| Compound | Space group | Case | Theory | Remark | Result |
|---|---|---|---|---|---|
| MgCdTi4O8 | F-43m | on the lattice of MgNiTi4O8 | DFT-PBEsol | - | D(E) averaged from about 0.4 eV below to about 0.4 eV above EF 0.508 states/eV per atom; near-EF spin polarization -1.47 %; largest local spin magnetic moment μ_spin 0.257 μ_B |
| Ni2Al5 | P63/mmc | - | DFT-PBE | - | D(E) averaged from about 0.4 eV below to about 0.4 eV above EF 0.358 states/eV per atom |
| Nb2Co2CuAg | Pmma | - | WC | - | D(E) averaged from about 0.4 eV below to about 0.4 eV above EF 1.288 states/eV per atom; near-EF spin polarization -2.92 %; largest local spin magnetic moment μ_spin 0.534 μ_B |
| VNbO4 | P21 | FM state | DFT-PBE | - | D(E) averaged from about 0.4 eV below to about 0.4 eV above EF 0.420 states/eV per atom; near-EF spin polarization 82.65 %; largest local spin magnetic moment μ_spin 1.689 μ_B |
| Sc5PtSb3 | P63/mcm | - | DFT-PBE | - | D(E) averaged from about 0.4 eV below to about 0.4 eV above EF 0.927 states/eV per atom |
| Zr2CN | Fmmm | - | DFT (LDA) | - | D(E) averaged from about 0.4 eV below to about 0.4 eV above EF 0.230 states/eV per atom |
| ordered CuS0.5Se0.5 | P3m1 | ε_biax = +2% in the (0001) plane, all other strains zero | DFT-PBE | - | D(E) averaged from about 0.4 eV below to about 0.4 eV above EF 0.349 states/eV per atom |
| pyrite-type PdSe2 | - | uniaxial strain ∥ [110]: -2.4%, transverse dimensions constant | DFT-PBEsol | - | D(E) averaged from about 0.4 eV below to about 0.4 eV above EF 0.577 states/eV per atom; strain-induced change in total energy 4.758 meV atom⁻¹; σ (uniaxial, tension positive) -3.318 GPa |
| ordered Hf0.25Ti0.75Si | P21/m | - | LAK | - | D(E) averaged from about 0.4 eV below to about 0.4 eV above EF 0.335 states/eV per atom |
| MgAg | P3m1 | - | DFT (LDA) | doubtful | D(E) averaged from about 0.4 eV below to about 0.4 eV above EF 0.322 states/eV per atom |
| Mo2CrN3 | Cmc21 | ε_biax = +2.4% in the (001) plane, all other strains zero | AM05 | - | D(E) averaged from about 0.4 eV below to about 0.4 eV above EF 0.670 states/eV per atom |
| YFeNi4Se8 | F-43m | at 1.5 GPa | DFT-PBE | - | D(E) averaged from about 0.4 eV below to about 0.4 eV above EF 0.610 states/eV per atom; near-EF spin polarization 31.39 %; largest local spin magnetic moment μ_spin 2.820 μ_B |
| Sn | Imma | - | WC | - | D(E) averaged from about 0.4 eV below to about 0.4 eV above EF 0.518 states/eV per atom |
| Al6N5P | P3m1 | constrained to the Ga6N5P lattice | DFT (LDA) | - | D(E) averaged from about 0.4 eV below to about 0.4 eV above EF 0.061 states/eV per atom |
| Nb3VSe4Te4 | P3m1 | biaxially strained by +3% in the (10-10) plane | DFT-PBEsol | doubtful | D(E) averaged from about 0.4 eV below to about 0.4 eV above EF 0.732 states/eV per atom; near-EF spin polarization -3.46 % |
| SrNbO3 | Pnma | - | BLYP | - | D(E) averaged from about 0.4 eV below to about 0.4 eV above EF 0.262 states/eV per atom |
| Hf2VN3 | P-3m1 | biaxially strained by +2.4% in the (11-20) plane | DFT (LDA) | - | D(E) averaged from about 0.4 eV below to about 0.4 eV above EF 0.470 states/eV per atom |
| Cd2Sn2S2TeSe | Pmm2 | - | DFT-PBE | - | D(E) averaged from about 0.4 eV below to about 0.4 eV above EF 0.192 states/eV per atom |
| NbW3S8 | Cm | -1% uniaxial strain along [010] | r2SCAN+D3(BJ) | - | D(E) averaged from about 0.4 eV below to about 0.4 eV above EF 0.288 states/eV per atom; strain-induced change in total energy 1.415 meV atom⁻¹; σ (uniaxial, tension positive) -2.296 GPa |
| Ag5CuSn2 | Pm | - | DFT-PBE | - | D(E) averaged from about 0.4 eV below to about 0.4 eV above EF 0.263 states/eV per atom |
| LaAs2 | Cmce | - | PBE+D3(BJ) | - | D(E) averaged from about 0.4 eV below to about 0.4 eV above EF 0.339 states/eV per atom |
| Sn2GePb5 | P3m1 | [0001] axis strained uniaxially by -0.75% | DFT (r2SCAN) | - | D(E) averaged from about 0.4 eV below to about 0.4 eV above EF 0.236 states/eV per atom |
| Ru3NiPt2Al6 | Cmmm | - | DFT (r2SCAN) | - | D(E) averaged from about 0.4 eV below to about 0.4 eV above EF 0.265 states/eV per atom |
| HfTa3O8 | Pmmm | [010] axis strained uniaxially by -4.5% | DFT-PBEsol | - | D(E) averaged from about 0.4 eV below to about 0.4 eV above EF 0.444 states/eV per atom; strain-induced change in total energy 30.04 meV atom⁻¹; σ (uniaxial, tension positive) -17.73 GPa |
| Ba2Zr2V3O12 | R-3 | - | vdW-DF-cx | - | D(E) averaged from about 0.4 eV below to about 0.4 eV above EF 0.420 states/eV per atom; largest local spin magnetic moment μ_spin 1.320 μ_B |
| Fe2GaO4 | Imma | -0.5% biaxial strain in the (100) plane | DFT-PBEsol | doubtful | D(E) averaged from about 0.4 eV below to about 0.4 eV above EF 0.529 states/eV per atom; near-EF spin polarization 12.82 % |
| ordered MnSn0.5Si0.5 | P-6m2 | - | DFT-PBEsol | doubtful | D(E) averaged from about 0.4 eV below to about 0.4 eV above EF 0.683 states/eV per atom; near-EF spin polarization 15.05 % |
| CoCuCr4O8 | F-43m | on the lattice of CoCuRh4O8 | DFT-PBEsol | doubtful | D(E) averaged from about 0.4 eV below to about 0.4 eV above EF 0.863 states/eV per atom; near-EF spin polarization 28.97 %; largest local spin magnetic moment μ_spin 2.281 μ_B |
| ordered PtTe0.5Se1.5 | P2/m | ε_biax = +2% in the (001) plane, all other strains zero | PBE+D3(BJ) | doubtful | D(E) averaged from about 0.4 eV below to about 0.4 eV above EF 0.298 states/eV per atom |
| Ir5Sn7 | I4mm | +1.5% uniaxial strain along [001] | DFT-PBE | doubtful | D(E) averaged from about 0.4 eV below to about 0.4 eV above EF 0.371 states/eV per atom |
| Zr2Fe3Ga | P63/mmc | biaxially strained by +1.6% in the (10-10) plane | DFT-PBEsol | - | D(E) averaged from about 0.4 eV below to about 0.4 eV above EF 0.725 states/eV per atom; near-EF spin polarization 1.98 %; largest local spin magnetic moment μ_spin 1.578 μ_B; strain-induced change in total energy 7.077 meV atom⁻¹; ⟨σ∥⟩ (tension positive) 4.863 GPa |
| Ge2BiSb3Te8 | R3m | - | DFT-PBE | - | D(E) averaged from about 0.4 eV below to about 0.4 eV above EF 0.408 states/eV per atom |